Neutral Se on the Te site (Se_Te) (site 7 of 7) in monoclinic HgZn7SeTe7 (Pm) (32-atom simulation cell, with respect to the elemental phases) was studied in vdW-DF3-opt1 (remark: doubtful: it includes the strain energy of another functional's geometry), where its defect formation energy equals -0.2 eV.

Neutral Ru on the Zr site (Ru_Zr) in tetragonal Zr4Ru (I4/m) (supercell size: 25 atoms, chemical potential limit: Ru-rich) was studied in N12 (remark: doubtful: it includes the strain energy of another functional's geometry), where its defect formation energy equals 0.1 eV.

Within PBEsol, orthorhombic MgZn2HgSTe3 (Amm2) is found to have a G_H of 17.14 GPa, a VRH-averaged elastic modulus E of 45.88 GPa, a maximum zone-centre vibrational frequency of the computational cell of 302.7 cm^-1, an E_mix (ref. MgZn3STe3 and MgHg3STe3, both Amm2) of -11.84 meV per atom, a Hill-averaged Poisson ratio of 0.338 and a longitudinal sound velocity v_l (polycrystalline) of 3.531 km/s.

Within HSE06, Ru substituting for Au in Au (Fm-3m) (1 in 27) is found to have an electronic density of states near the Fermi level (within about 0.4 eV) of 0.332 states/eV per atom.

The (110) facet of tetragonal Mg5Hf3 (P4/mmm) (slab thickness = 6.6 Å) was studied in HSEsol, where its electronic density of states near the Fermi level (within about 0.2 eV) equals 0.634 states/eV per atom.

Within r²SCAN, Fe substituting for Nb in Nb3S4 (P63/m) (16.7% Fe) is found to have a unit cell dimension a of 9.596 Å, a c lattice constant of 3.407 Å, a mean dopant–neighbour distance over the 8 closest atoms of 2.583 Å and a change in average atomic volume of -0.343 %.

Ca substituting for Y (5-fold site) in Y5Ir3 (Cc) (1 in 20) was studied in r²SCAN, where its electronic density of states near the Fermi level (within about 0.4 eV) equals 0.627 states/eV per atom.

Within PBEsol, the (010) facet of monoclinic Hf3PTe3 (P21/m) (slab thickness = 5.7 Å) is found to have an electronic density of states near the Fermi level (within about 0.2 eV) of 0.392 states/eV per atom.

Within HISS, the (100) surface of YSc4AlN6 (C2/m) (14.2 Å film) (remark: doubtful: the cell's symmetry or starting geometry may have kept it from a lower structure) is found to have a theoretical band gap of 1.6 eV.

Within r²SCAN, neutral interstitial B (B_i) in tetragonal NbPt3 (I4/mmm) (36-atom supercell) is found to have an electronic density of states near the Fermi level (within about 0.4 eV) of 0.527 states/eV per atom.

An O atom occupying a F lattice site (O_F) (next to 1 Co and 2 Mg) in orthorhombic MgCoF4 (Cmmm) (12.5% O-doped, +1% (001) epitaxial strain ({001} in tetragonal indexing)) was studied in HSE06, where its theoretical HOMO-LUMO energy gap ΔE_HL equals 2.795 eV and its net spin magnetisation per cell equals 7 Bohr magnetons.

Within rev-vdW-DF2, neutral Ti on the Pd site (Ti_Pd) in trigonal TiPdTe4 (P-3m1) (24-atom supercell) is found to have an electronic density of states near the Fermi level (within about 0.4 eV) of 0.607 states/eV per atom.

A neutral Zn vacancy (V_Zn) in tetragonal TiNbZn2 (P4/mmm) (32-atom simulation cell, with respect to the elemental phases) was studied in r2SCAN+SOC (remark: doubtful: it includes the strain energy of another functional's geometry), where its defect formation energy equals 2.6 eV.

Within HSE06, In4Ga11GeP4As12 (Imm2) is found to have a theoretical largest gap near E_F of 0.348 eV and a theoretical HOMO-LUMO energy gap ΔE_HL of 0.000 eV.

A thin film exposing the (110) face of Ti4FeNi (approximately 8 Å thick, with Co on the outermost Fe sites) was studied in r²SCAN, where its work function φ equals 4.1 eV.

A neutral Co-on-Ni antisite (6-fold site) in Sc3Co2Ni7 (C2/m) (36-atom cell) was studied in PBEsol, where its average outward displacement of the defect's nearest neighbors equals -0.004 Å and its maximum host-atom displacement equals 0.034 Å.

An In atom occupying a Ga lattice site (In_Ga) in tetragonal MnGaGe (P4/nmm) (1 in every 8 substituted) was studied in MACE-MPA-0 (machine-learned potential), where its energy of substitution equals 0.8 eV.

Within HSE06, a Te atom occupying an I lattice site (Te_I) (site 2 of 2) in rhombohedral K2NaYI6 (R3) (1 in every 18 substituted) is found to have a theoretical largest gap near E_F of 2.294 eV, a theoretical HOMO-LUMO energy gap ΔE_HL of 1.294 eV, a net spin magnetisation per cell of 1 Bohr magnetons and a largest on-site spin moment of 0.617 Bohr magnetons.

Within r2SCAN+SOC, the (010) facet of orthorhombic TaSn2 (Fddd) (slab thickness = 7.3 Å) is found to have a work function φ of 4.2 eV.

triclinic BaSrIrBiO6 (P1) was studied in PBEsol, where its theoretical band gap equals 0.0 eV.

A Na atom occupying a Mg lattice site (Na_Mg) in geikielite (magnesium titanate) (1 in every 8 substituted) was studied in r²SCAN, where its energy of substitution equals 4.8 eV.

Within HSEsol, monoclinic Y3Ga2Ge2 (C2/m) is found to have an electronic density of states near the Fermi level (within about 0.4 eV) of 0.408 states/eV per atom.

Y2CoNiB2N2 (P-4m2) was studied in r²SCAN, where its electronic density of states near the Fermi level (within about 0.4 eV) equals 0.311 states/eV per atom.

tetragonal BaY4In5 (P4/mmm) was studied in PBEsol (remark: doubtful), where its electronic density of states near the Fermi level (within about 0.2 eV) equals 0.560 states/eV per atom.